Relaxed structures from a DFT study of a Mo vacancy near the interface of amorphous HfO2 on monolayer MoS2

They can include metastable forms and reference structures, such as a clean host or a free molecule. Learned potentials proposed many of the starting structures, and made any amorphous part.

A periodic cell (H16Hf92Mo31O192S64, charge -3, net moment 1 μB), relaxed in HSE06+D3(BJ):
395
Lattice="12.6898 10.9897 0 -12.6898 10.9897 0 0 0 19.6023" pbc="T T T"
S 1.246 1.523 1.538
S -0.345 4.231 1.543
S 1.21 6.941 1.53
S -1.913 7.021 1.51
S -5.087 7.074 1.518
S 7.553 7.066 1.509
S -9.848 9.807 1.512
S -6.7 9.837 1.534
S 9.196 9.835 1.51
S -3.515 9.854 1.5
S 2.934 9.937 1.527
S 6.035 9.879 1.538
S -8.289 12.544 1.533
S -5.115 12.571 1.536
S -1.933 12.596 1.546
S 1.272 12.59 1.545
S 4.466 12.627 1.535
S 7.625 12.581 1.522
S -6.722 15.305 1.54
S 6.042 15.318 1.534
S -1.939 18.02 1.504
S 1.247 18.032 1.511
S 4.415 18.065 1.538
S -0.319 20.79 1.491
S 2.809 4.25 1.552
S -3.471 4.294 1.556
S 4.32 7.125 1.563
S 10.788 12.54 1.558
S -3.527 15.297 1.551
S -0.353 15.29 1.551
S 2.843 15.311 1.555
S 0.022 9.637 2.047
Mo -5.115 8.919 3.04
Mo -2.009 8.853 3.034
Mo 7.602 8.906 3.033
Mo -1.907 19.865 3.016
Mo 1.255 19.862 3.034
Mo -0.328 0.603 3.075
Mo 1.238 3.33 3.094
Mo -1.913 3.354 3.108
Mo -3.507 6.142 3.061
Mo -0.367 6.06 3.062
Mo 2.77 6.078 3.07
Mo -6.668 6.165 3.057
Mo 5.956 6.172 3.052
Mo -8.27 8.9 3.063
Mo 4.445 9 3.067
Mo -9.863 11.615 3.076
Mo -6.702 11.644 3.073
Mo 9.189 11.639 3.067
Mo -3.524 11.658 3.07
Mo 2.889 11.742 3.078
Mo 6.05 11.695 3.073
Mo -0.349 11.764 3.088
Mo -8.283 14.357 3.079
Mo -5.128 14.407 3.071
Mo -1.958 14.408 3.108
Mo 1.254 14.409 3.093
Mo 4.467 14.435 3.079
Mo 7.62 14.402 3.072
Mo -3.547 17.142 3.052
Mo -0.345 17.134 3.055
Mo 2.84 17.144 3.067
S 0.014 9.616 4.072
S 9.196 9.769 4.539
S 1.237 1.502 4.619
S -3.501 4.324 4.622
S -0.336 4.267 4.628
S 2.83 4.264 4.623
S 1.224 6.943 4.585
S -1.922 7.046 4.581
S -5.091 7.091 4.58
S 4.344 7.118 4.566
S 7.55 7.085 4.575
S -9.865 9.781 4.598
S -6.686 9.811 4.607
S -3.524 9.792 4.563
S 2.928 9.922 4.594
S 6.057 9.85 4.603
S -8.281 12.536 4.619
S 10.762 12.5 4.633
S -5.122 12.571 4.606
S 1.271 12.578 4.613
S 4.478 12.622 4.618
S 7.62 12.58 4.618
S -6.717 15.337 4.596
S -3.557 15.335 4.62
S -0.345 15.333 4.617
S 2.862 15.329 4.619
S 6.046 15.345 4.607
S 1.251 18.048 4.588
S -1.95 18.052 4.565
S 4.434 18.061 4.595
S -0.324 20.735 4.562
S -1.962 12.556 4.651
H -3.714 10.152 6.641
H 9.005 10.128 6.655
H -1.288 7.429 6.771
H -1.318 18.432 6.818
H -3.695 3.39 7.128
H -3.693 14.371 7.127
O -0.78 10.609 7.177
O 11.899 10.665 7.286
O -10.196 13.015 7.25
O 2.52 13.043 7.259
O -0.636 2.566 7.382
O -0.523 7.506 7.354
O -3.537 10.764 7.364
O 9.153 10.76 7.364
O -0.624 13.545 7.369
H -6.389 16.418 7.402
H 6.303 16.405 7.425
O -0.519 18.504 7.351
Hf -1.936 12.142 7.477
Hf 10.715 12.18 7.519
O 1.599 4.741 7.643
O -5.968 6.275 7.57
O 6.736 6.277 7.561
O 1.59 15.746 7.629
O 3.655 6.585 7.676
O 3.638 17.589 7.659
O -8.389 9.781 7.834
O 4.308 9.775 7.845
O -7.358 14.845 7.81
O 5.329 14.852 7.814
O -3.752 13.802 7.908
O 8.941 13.8 7.902
O -10.788 9.764 7.971
O 1.901 9.762 7.967
Hf 3.596 4.7 8.286
O -1.681 4.993 8.347
Hf -9.596 11.491 8.32
Hf 3.095 11.481 8.294
O -7.518 12.061 8.263
O 5.175 12.058 8.261
Hf 1.048 13.836 8.346
Hf 3.593 15.697 8.279
O -1.682 15.985 8.338
Hf 1.042 2.841 8.354
Hf -0.034 9.273 8.376
Hf -0.035 20.271 8.402
Hf 0.097 5.813 8.548
O -5.131 8.966 8.488
O 7.564 8.963 8.495
Hf -9.445 8.21 8.633
Hf 3.244 8.207 8.622
Hf 0.092 16.804 8.555
Hf -6.09 13.567 8.651
Hf 6.588 13.561 8.657
Hf -6.713 10.204 8.843
Hf 5.98 10.2 8.844
O 1.284 7.505 9.062
O 1.287 18.493 9.07
O -5.193 11.642 9.25
O 1.058 1.096 9.312
Hf -5.485 7.039 9.26
Hf 7.203 7.03 9.26
O 7.498 11.644 9.257
O 1.055 12.083 9.288
O -3.588 6.409 9.438
O -1.977 8.827 9.406
Hf -3.578 10.044 9.385
Hf 9.107 10.044 9.4
O -2.208 11.684 9.4
O 10.445 11.705 9.428
O -3.585 17.399 9.44
O -1.979 19.819 9.416
O 2.964 3.188 9.609
Hf -3.073 4.387 9.602
O -7.392 8.068 9.575
O 5.304 8.063 9.576
O 2.96 14.198 9.606
O 7.492 15.344 9.575
O -5.203 15.356 9.572
Hf -3.075 15.371 9.594
O 0.552 4.243 9.892
O 0.553 15.237 9.886
O 3.719 5.51 10.188
O 3.721 16.514 10.176
O 0.442 9.696 10.345
O -9.516 11.147 10.327
O 3.174 11.15 10.31
O -0.483 6.532 10.443
O -0.489 17.521 10.445
O 0.444 20.682 10.361
O -6.723 13.504 10.523
O 5.96 13.503 10.53
O -1.586 3.177 10.595
O -1.58 14.166 10.581
O 3.059 8.272 10.741
O -6.895 10.549 10.778
O 5.797 10.545 10.78
O 3.061 19.26 10.754
Hf -2.463 7.335 10.929
O -4.23 8.52 10.852
O 8.458 8.519 10.86
Hf -2.468 18.32 10.937
O -4.126 13.604 11.012
O 8.556 13.604 11.038
O -6.193 6.196 11.081
O 6.491 6.194 11.085
Hf 0.878 7.937 11.168
Hf -11.51 11.492 11.197
Hf 1.183 11.492 11.177
Hf 0.877 18.916 11.175
Hf 4.621 6.964 11.283
O -3.799 10.908 11.299
O 8.881 10.907 11.316
Hf -2.371 12.527 11.293
Hf 10.31 12.534 11.318
Hf 4.626 17.949 11.289
O -2.419 5.331 11.374
Hf -5.572 12.029 11.42
Hf 7.109 12.029 11.433
O -2.421 16.313 11.373
Hf 2.968 3.974 11.47
Hf 2.969 14.97 11.466
Hf -0.482 4.658 11.628
Hf -5.833 15.121 11.56
Hf 6.862 15.121 11.563
Hf -0.484 15.646 11.624
Hf -8.641 10.176 11.86
Hf 4.046 10.181 11.853
O 1.516 5.386 11.976
O 1.52 16.385 11.967
O 1.807 2.275 12.107
O -1.037 8.241 12.122
O 1.813 13.267 12.097
O -1.04 19.228 12.127
O -0.636 0.746 12.192
O -0.631 11.739 12.175
O -7.783 15.184 12.303
O 4.908 15.204 12.299
O -7.46 8.581 12.488
O 5.212 8.582 12.492
O -10.603 10.219 12.488
O 2.083 10.222 12.479
Hf -4.404 9.279 12.76
Hf 8.281 9.279 12.768
O -4.479 4.659 13.042
O -3.39 7.382 12.993
O 1.537 7.864 13.024
O 4.572 11.593 13.048
O -5.801 13.393 13.04
O -4.479 15.648 13.036
O -3.393 18.369 12.994
O 1.534 18.852 13.027
O 3.774 6.508 13.119
O -8.122 11.593 13.05
O 6.88 13.396 13.052
O 3.78 17.508 13.131
O -5.535 10.855 13.173
O 7.15 10.855 13.186
O -2.856 12.671 13.279
O 9.829 12.664 13.303
O -0.36 3.575 13.367
O -0.353 14.563 13.359
O -2.714 9.818 13.513
O 9.975 9.812 13.523
O 2.802 4.006 13.693
O -0.472 6.149 13.671
O 2.805 15 13.687
O -0.473 17.134 13.658
Hf 1.802 6.059 13.988
Hf 1.806 17.046 13.985
Hf 1.334 2.584 14.141
Hf -1.612 7.937 14.055
Hf -1.484 11.339 14.118
Hf 11.203 11.33 14.135
Hf 1.342 13.571 14.134
Hf -1.615 18.92 14.059
O -6.639 5.944 14.189
O 6.047 5.937 14.181
Hf -7.645 7.726 14.33
Hf 5.029 7.714 14.331
Hf -4.124 13.993 14.281
Hf 8.562 13.991 14.292
Hf 4.661 4.459 14.446
Hf -4.603 6.275 14.404
O -5.482 8.299 14.385
O 7.199 8.295 14.383
Hf 1.627 9.432 14.382
Hf -6.758 11.867 14.445
Hf 4.664 15.453 14.449
Hf -4.612 17.262 14.4
Hf 1.624 20.419 14.382
O -0.409 9.585 14.514
Hf 5.926 11.866 14.456
O -0.411 20.563 14.527
O -10.975 11.505 14.661
O 1.723 11.509 14.658
O -9.111 9.08 14.833
O 3.579 9.083 14.844
O -2.655 6.176 15.143
O -7.875 13.475 15.131
O 4.814 13.482 15.132
O -2.661 17.159 15.135
Hf -1.094 4.776 15.187
Hf -1.094 15.764 15.17
O -0.228 1.74 15.336
O 0.964 4.543 15.323
O -0.223 12.734 15.325
O 0.963 15.539 15.317
O -2.473 3.265 15.45
O 1.35 7.525 15.373
O -2.47 14.253 15.437
O 1.368 18.509 15.371
O -4.846 4.526 15.512
O 3.472 5.847 15.454
O -5.135 12.767 15.537
O 7.553 12.764 15.547
O -4.849 15.512 15.509
O 3.464 16.821 15.465
O -6.96 10.29 15.662
O 5.731 10.298 15.685
O -2.47 11.508 15.79
O 10.213 11.504 15.805
O -2.697 8.694 15.872
O 9.982 8.693 15.879
O 2.276 2.566 16.098
O 2.277 13.566 16.093
O 5.265 7.792 16.344
O -7.426 7.795 16.35
O -0.673 17.504 16.435
O -0.671 6.497 16.474
O -4.815 6.93 16.474
O 7.874 6.926 16.472
Hf -5.599 8.885 16.592
Hf 7.088 8.88 16.599
O -11.022 9.655 16.633
O 1.668 9.662 16.634
O -7.381 15.495 16.572
O 5.312 15.5 16.579
Hf -11.389 11.687 16.706
Hf 1.307 11.693 16.702
Hf -8.771 9.493 16.842
Hf 3.924 9.498 16.857
Hf -1.439 2.063 17.032
Hf -1.435 13.06 17.02
Hf -2.473 7.114 17.13
O -4.586 10.51 17.134
Hf -8.438 13.421 17.09
Hf 4.251 13.43 17.093
O -0.83 15.05 17.141
Hf -2.48 18.094 17.119
O -0.824 4.045 17.151
O 8.105 10.503 17.153
Hf 0.854 18.698 17.248
Hf 1.25 3.957 17.293
Hf -5.455 5.059 17.335
Hf 0.864 7.707 17.262
Hf -2.4 10.179 17.344
O -9.329 11.499 17.283
O 3.364 11.509 17.27
Hf 1.247 14.957 17.285
Hf -5.468 16.051 17.331
Hf 3.822 5.971 17.445
Hf 10.284 10.173 17.358
O -0.591 11.106 17.393
O 12.097 11.093 17.394
Hf 3.827 16.961 17.446
Hf -4.925 12.525 17.512
Hf 7.76 12.517 17.523
O 1.678 5.893 17.808
O 3.075 7.894 17.766
O 1.659 16.894 17.838
O 3.081 18.887 17.783
O -1.034 8.469 17.924
O -6.87 12.549 17.9
O 5.819 12.578 17.902
O -1.038 19.437 17.926
O 0.569 2.18 17.994
O 3.275 3.97 18.02
O 0.566 13.185 17.982
O 3.268 14.974 18.021
O 5.678 9.343 18.144
O -7.018 9.402 18.133
O -4.843 14.411 18.114
O 7.866 14.407 18.111
O -3.505 5.656 18.214
O -2.922 12.243 18.157
O 9.771 12.231 18.176
O -3.505 16.637 18.209
O -3.674 8.52 18.256
O 9.013 8.505 18.262
O 5.674 6.046 18.509
O 5.686 17.044 18.505
H -6.83 10.216 18.61
H -3.149 4.927 18.727
H -3.15 15.889 18.696
H 5.864 10.057 18.762
H -6.854 6.716 19.185
H 5.793 6.685 19.218
H -3.787 8.416 19.203
H 8.884 8.365 19.202
